Simulation summary

Within DFT (LDA), Cr3W3Os2S8 (P1) (remark: doubtful: it includes the strain energy of another functional's geometry) is found to have an enthalpy of mixing ΔH_mix from the P-1 end members W3OsS4 and Cr3OsS4 of 7.630 meV per atom.